Q: What does LAK with a full core hole on r2SCAN geometries give for an O atom (neighbours Ga at 1.94 Å (which has 4 O), Zn at 2.00 Å (5 O), Zn at 2.03 Å (4 O), In at 2.17 Å (5 O); 2.52 Å from the defect) at an O vacancy (charge +2; the missing O was bonded to 1 In, 1 Ga and 2 Zn; nearest metals Ga at 2.2 Å, Zn at 2.2 Å, Zn at 2.3 Å, In at 2.5 Å and Zn at 2.9 Å) in a-In–Ga–Zn–O with cation ratio In:Ga:Zn = 1:3:6 (1 eV line broadening, absolute energy scale set by the measured peak of ZnO) (remark: such values missed their lab check; a learned potential made the glass)?
A: The leading-edge position of the O K-edge XAS at σ_abs = 0.25 Mb is 532.27 eV, the center of gravity of the O K-edge absorption from 528 to 548 eV is 538.43 eV, the 1st peak energy in O K-XANES (of 3 peaks) is 533.8 eV, the energy of the 2nd of 3 peaks in the O K-edge XANES is 535.2 eV and the energy of the 3rd of 3 absorption maxima at the oxygen K edge is 543.6 eV.

Task: estimate the r2SCAN with semicore states result for a Ga atom (bonded to 4 O at 1.80 to 1.89 Å) (the lower in coupling of 2 such) in amorphous Ga-Zn oxide (Ga:Zn = 2:1) (defect-free, quenched sample 3) (remark: such values missed their lab check; a learned potential made the glass).
Answer: nuclear quadrupole coupling constant C_Q of ⁷¹Ga -17.9 MHz

Q: What does PBEsol on r2SCAN+rVV10 geometries give for rock-salt SrO with 4 Ba for Sr in 16 formula units (one quasi-random cell, stress-free, space group P1, pseudocubic axes a ≤ b ≤ c) (remark: not checked against measurements)?
A: The average Born effective charge of O along the a axis is -2.53 e, the mean Born charge of oxygen in the b direction is -2.53 e and the mean oxygen Born dynamical charge along c is -2.54 e.

Task: estimate the DD-RSH-CAM result for the Cu_{Y} defect in YAG (Y3Al5O12) (Ia-3d) (remark: less sure for a partly filled d or f shell; the host's gap may be too wide; this method missed its lab check).
Answer: ε(−/0) − Ev 2.60 eV, Ec − ε(−/0) 5.47 eV, ε(2−/−) − Ev 5.95 eV and Ec − ε(2−/−) 2.13 eV

Task: estimate the rev-vdW-DF2 result for AP-bilayer AlSe of the GaSe type in AbbA CbbC stacking (site order: bottom to top, uppercase = anion) (remark: not checked against measurements).
Answer: rigid-layer shear mode frequency 15.1 cm^-1 and interlayer breathing frequency ωLB in the rigid-layer model 29.0 cm^-1

Q: What does HSE06 on r2SCAN geometries give for an O atom (neighbours Ga at 1.85 Å (which has 4 O), Ga at 1.90 Å (3 O), In at 2.16 Å (5 O); 2.93 Å from the defect) at an O vacancy (charge 0; the missing O was bonded to 1 In, 1 Ga and 1 Zn; nearest metals Ga at 1.6 Å, Zn at 1.6 Å, In at 1.9 Å, Ga at 3.5 Å and Ga at 3.6 Å) in amorphous InGaZnO4 quenched at 3 K/ps (remark: such values missed their lab check; a learned potential made the glass)?
A: The NQCC C_Q for ¹⁷O is 5.84 MHz and the quadrupole asymmetry parameter η is 0.53.

Q: What does DD-RSH-CAM give for Nb on Mg's site in MgZn7Se8 (F-43m) (an ordered alloy)?
A: The nearest-neighbor Nb-Se distance (charge state +3) is 2.39 Å, the off-centre displacement of the Nb atom at charge +3 is 0.02 Å, the nearest-neighbor Nb-Se distance (charge state +2) is 2.45 Å, the off-centre displacement of the Nb atom at charge +2 is 0.03 Å, the nearest-neighbor Nb-Se distance (charge state +1) is 2.52 Å and the off-centre displacement of the Nb atom at charge +1 is 0.02 Å.

Task: estimate the r2SCAN+rVV10 result for one CH4 molecule in a-GeS2 (single-cell bottleneck, center-to-nearest-atom distance 2.38 Å in the pristine glass, closest approach 2.37 Å between H and S, evaluated at the transition state) (remark: a learned potential made the glass; the top is approximate, as no saddle converged).
Answer: 7th highest harmonic eigenfrequency of the guest with the glass immobilised 1320 cm^-1, 8th highest harmonic eigenfrequency of the guest with the glass immobilised 1310 cm^-1, 9th highest harmonic eigenfrequency of the guest with the glass immobilised 1310 cm^-1, 10th highest harmonic eigenfrequency of the guest with the glass immobilised 410 cm^-1, 11th highest harmonic eigenfrequency of the guest with the glass immobilised 340 cm^-1 and 12th highest harmonic eigenfrequency of the guest with the glass immobilised 320 cm^-1

Task: estimate the RPBE//r2SCAN+rVV10 result for the etch step (*O)2SiF2 + H(g) → (*O)SiHF2 + *O• (H• breaking the Si-O back bond, from the Si side) on α-quartz SiO2(0001) at a coverage of 9.7 F nm⁻² (computational cell spanning 1.44 nm² in the surface plane) (remark: r2SCAN+rVV10 missed its lab check on barriers; a lower path may exist; semilocal DFT tends to lower or remove radicals' barriers).
Answer: reaction barrier measured from the adsorbed initial state 1.90 eV, ΔETS vs. isolated reactants 1.95 eV, reverse barrier height 0.23 eV and largest energy rise from any state to a later one on the reaction profile (overall barrier) 1.95 eV

Q: What does LAK on r2SCAN geometries give for an O atom (bonded to 2 In and 3 Zn; 3.95 Å from the defect) at interstitial H (charge +1; as a hydroxyl; nearest metals Zn at 2.4 Å, Zn at 2.5 Å, Zn at 2.5 Å, In at 2.6 Å and Zn at 2.6 Å) in a-In-Zn-O (cation ratio In:Zn = 1:2) (remark: such values missed their lab check; a learned potential made the glass)?
A: The NQCC C_Q for ¹⁷O is -1.77 MHz.

Q: What does harmonic transition-state theory on RPBE//rev-vdW-DF2 give for Co(CO)3(NO)* → Co(CO)2(NO)* + CO* on H-precovered, Si-terminated CoSi2(111) (8.1 H/nm²) (1.12 nm² of surface per periodic cell) (remark: counts from the reactant's rearranged layer; the top may be too high, as its layer is in a higher form than the reactant's; any barrier to entering the layer is left out; may be too fast, as any rise to the separated fragments isn't counted)?
A: The log10 of the reactive sticking coefficient at 300 °C, neglecting site blocking by the layer is -17.5.

Q: What does r2SCAN on r2SCAN+rVV10 geometries give for adsorbed atomic H on bare, distorted (100) surface of cubic TaN (θ = 0.65 nm⁻²) (remark: the thin slab distorts; the surface is metastable, as it has a lower form)?
A: The work function (WF) of the surface with the adsorbed species is 3.45 eV.

Q: What does (RPA+rSE)@PBEsol//r2SCAN+rVV10 give for the reaction O(surface) + H2S(g) → S(surface) + H2O(g) on initially bare rutile SnO2(110), after replacing 4.7 O per nm² by S (1.29 nm² cell) (remark: not checked against measurements; sensitive to the slab's thickness)?
A: The mean reaction energy between zero coverage and this coverage is -0.31 eV.

Q: What does PBEsol on HSE06 geometries give for La_{Zr}–H_{i} in HfZrO4 (Pc) (polar orthorhombic phase, Hf and Zr in alternate (001) planes, charge +1, spin 1/2, about C1 symmetry, nucleus: Zr with 7 O at 2.02 to 2.27 Å, 2.12 Å from the atom with the most spin) (remark: a lower, rearranged state exists; the isotropic part lacks core polarization)?
A: The ⁹¹Zr dipolar hyperfine term T (A∥ = a_iso + 2T) is -0.92 MHz.

Q: What does LDA on r2SCAN+rVV10 geometries give for an isolated slab with 6 metal-atom layers built from bulk P42/nmc ZrO2 in the (101) orientation (orientation given for a 3.6 × 3.6 × 5.2 Å bulk cell, uncapped, beryllium doping in the outermost cation plane, 1 Be in place of Zr with 1 oxygen vacancy per 45 Å² cell) (remark: not checked against measurements)?
A: The solution energy per Be from wurtzite-type (B4) BeO, precipitating monoclinic ZrO2 is 1.209 eV per Be and the change in E_vac(dopant side) − E_vac(far side) due to doping is -0.11 eV.

Task: estimate the r2SCAN+rVV10 result for a neutral As atom on N's site in H-covered GaN(000-1) (H on three top atoms in four, 1.05 nm² cell).
Answer: Bader charge of the As atom (in the top atomic layer (a covered site)) -0.47 e, Bader charge of the As atom (in the top atomic layer (a threefold site)) -0.89 e, QTAIM charge of the As atom in the third atomic layer -1.04 e and arsenic Bader charge, fifth atomic layer -1.02 e